DFT results

According to r²SCAN+rVV10, Si2H6 adsorbed on fluorinated rutile TiO2(110), with 5.2 terminal F and 5.2 bridging F per nm² (coverage 0.87 per nm², intact) (remark: the surface is metastable, as it has a lower form; at best metastable, as a reacted form is lower in r2SCAN+rVV10) has a closest-contact distance between adsorbate Si and surface F atoms not bonded to each other of 3.12 Å, a largest Δd(Si-Si) on adsorption of 0.004 Å and a largest Δr(Si–H) upon adsorption of 0.002 Å.